[PBE+D3] B2 AgMg (space group Pm3̄m, No. 221), at 4 gigapascals: density of states within about 0.2 eV of the Fermi level = 0.269 states/eV per atom, mean Fermi velocity = 13.70 10⁵ m/s